Calculated properties

DFT-r2SCAN gives monoclinic Ca2Ni6As5 (C2/m) a magnetic moment of 0.0 μB/atom.

the study of adsorption in HSE06 (starting from r2SCAN's structures) predicts that trigonal ThCu2P2 (0001) (P-3m1) (remark: at this coverage) has a ΔE_H* (HSE06) of 0.81 eV.